compound & space group & method & remark & bulk modulus B$_{0}$ [GPa] \\
\hline
Pb6S2Se3Te & C2/m & PBEsol & - & 53 \\
Sc4Ti2Zn7 & R3m & MACE-MPA-0 (machine-learned potential) & - & 78 \\
SnGe$_{3}$Si$_{9}$C & Cm, no. 8 & PET-OMat-S (machine-learned potential) & - & 79 \\
Li$_{4}$Sr$_{4}$AsP$_{3}$ & Pm, no. 6 & PET-OMAD-S (machine-learned potential) & - & 42 \\
HfZr5O6 & P-62m & PBEsol & - & 216 \\
KAgHfS3 & Cmcm & PET-OMat-S (machine-learned potential) & - & 32 \\
Fr$_{5}$Br$_{2}$I$_{3}$ & C2/m, no. 12 & PET-MAD-S 1.6+D3(BJ) (machine-learned potential) & - & 10 \\
Ca$_{2}$IrRhGa & C2, no. 5 & PBEsol & - & 94 \\
Fe$_{2}$Rh$_{3}$Au$_{3}$Al$_{4}$ & I4/mmm, no. 139 & MACE-MPA-0 (machine-learned potential) & doubtful: it relaxed to a cell whose proportions differ from the given one's by over 8% & 164 \\
ZrRu$_{2}$SiGe & I4mm, no. 107 & PBEsol & - & 192 \\
Ca$_{6}$HfO$_{8}$ & Fm$\bar{3}$m, no. 225 & PBEsol & - & 108 \\
Cd$_{2}$AlIn$_{3}$O$_{8}$ & R$\bar{3}$m, no. 166 & MACE-MPA-0 (machine-learned potential) & - & 133 \\
MnPtCo2Ni4B8 & Cm & MACE-MPA-0 (machine-learned potential) & - & 242 \\
Mg2ZnHgSe2Te2 & Amm2 & PBEsol & - & 45 \\
Cr$_{5}$Al & P4/mmm, no. 123 & MACE-MPA-0 (machine-learned potential) & - & 172 \\
Zr$_{8}$SnSi$_{3}$Ge$_{4}$ & Cm, no. 8 & PET-OMat-S (machine-learned potential) & - & 121 \\
Cs$_{4}$PtO$_{4}$ & C2/m, no. 12 & MACE-MPA-0 (machine-learned potential) & - & 19 \\
CuIrS2 & P21/m & SevenNet-0 (machine-learned potential) & - & 103 \\
CaAuGa & C2/m, no. 12 & PBEsol & - & 70 \\
La$_{2}$YIn$_{3}$Se$_{6}$ & C2/m, no. 12 & PET-OMAD-S (machine-learned potential) & - & 41 \\
NbV$_{3}$Au$_{2}$ & Amm2, no. 38 & PET-OMat-S (machine-learned potential) & - & 170 \\
K$_{2}$PbSnAs$_{2}$ & P3m1, no. 156 & PBEsol & - & 26 \\
Zr$_{3}$PdPtNiAl$_{3}$ & P$\bar{6}$, no. 174 & MACE-MPA-0 (machine-learned potential) & - & 133 \\
SrNi$_{2}$Ga$_{2}$ & Fddd, no. 70 & PET-OMat-S (machine-learned potential) & - & 65 \\
YRhNiB$_{2}$C & I$\bar{4}$m2, no. 119 & PBEsol & - & 214 \\
Ca$_{4}$PbTe$_{5}$ & I4/mmm, no. 139 & PET-MAD-S 1.6 (machine-learned potential) & - & 41 \\
Ca$_{2}$MnV$_{2}$O$_{8}$ & C2/m, no. 12 & PBEsol & - & 138 \\
Pd$_{8}$NiPt$_{3}$ & P1, no. 1 & EAM (force field) & - & 208 \\
AgCu$_{8}$ & R$\bar{3}$, no. 148 & PBEsol & - & 160 \\
In$_{2}$BiTe & Cmcm, no. 63 & PET-OMat-S (machine-learned potential) & - & 34 \\
La6Hf2Sc & Immm & PET-OMat-S (machine-learned potential) & - & 33 \\
FrMnBr$_{3}$ & P6$_{3}$/mmc, no. 194 & r²SCAN & not the ground state & 15 \\